First-principles data

HISS run on HfZrO4 (Pc), interstitial N, net spin 1 μB at charge +4 and 0 μB at charge +3, in a metastable form at charge +4 (remark: one charge is never the lowest (negative U); such values missed their lab check) finished: Eem for electron capture at q = +4 (vertical, if radiative) = 4.38 eV